Computed values

Calculations on Ti2ReRu (space group Fm-3m) with r2SCAN yield a cell volume per atom of 14.7 A^3/atom. Calculations on MgNi7Ge12O32 (space group Cm) with r2SCAN+U (remark: the magnetic order is undecided) yield a maximum on-site magnetic moment of 1.69 μB, a μ0M of 0.04 T and an energy by which FM order is favored over the best competing order of -2 meV per magnetic atom.